Calculated properties

Ga₃AlP₄ (gallium aluminum phosphide) (P-43m), start: r²SCAN by GW (G0W0 from r2SCAN) → theoretical band gap 2.5 eV
Li4Zr3S8 (P4132), element: S by r2SCAN, initial state alone → mean initial-state estimate of the S 2p3/2 binding energy 159.47 eV, range of the initial-state estimates of S 2p3/2 over the sites 0.29 eV
γ-titanium aluminide by revTPSS → volume 16 Å³/atom
hafnium tritelluride (HfTe₃) (P2₁/m) by vdW-DF-cx → volume 28 Å³/atom
Mg2TeSe (R3m), Sb on Te's site by the study of a defect (r2SCAN+rVV10, against HSE06's band edges) → defect's formation energy in mid-gap, under the growth that favours it 1.23 eV
ZnBeSe₂ (zinc beryllium selenide) (I-42d), (110)-oriented surface by r2SCAN+rVV10 → surface energy 0.6 J/m2
NaRh₆B₄ (sodium rhodium boride) (P6/mmm) by r²SCAN → volume 14 Å³/atom
Al2 Ge1 Mg1 N4 (Pc) by a search for surface states (r2SCAN) → theoretical part of the gap that surface states fill 1.09 eV, theoretical reach of filled surface states into the gap 0.51 eV, theoretical reach of empty surface states into the gap 0.58 eV